DFT (r2SCAN) run on a-InGaZnO4 at a low density of 5.53 g/cm³, O atom (bonded to 1 In and 3 Zn; to 2 In and 3 Zn without the defect; 3.66 Å from the defect) at an O vacancy (charge +2; the missing O was bonded to 1 In, 1 Ga and 1 Zn; nearest metals Ga at 2.0 Å, Zn at 2.1 Å, In at 2.3 Å, Ga at 2.6 Å and Ga at 3.3 Å) (remark: not checked against measurements; a learned potential made the glass; includes a lasting rearrangement of the glass; without the cell's charged background, about 0.2 eV higher per unit of positive charge; with the core hole its sign may differ) finished: initial-state O 1s core-level binding energy shift relative to the O average in the defect-free film = 0.67 eV, initial-state O 1s core-level shift (CLS) from the same atom's binding energy in the pristine structure = 0.45 eV